Simulation summary

DFT (r2SCAN) gives Zn at the Σ5 (310)[001] symmetric tilt grain boundary in fcc Al (substituting for Al, 3.96 solute atoms per nm²) a nearest-neighbour Zn–Al spacing (minimum) of 2.50 angstrom and an expansion normal to the boundary relative to the clean boundary of -0.09 angstrom.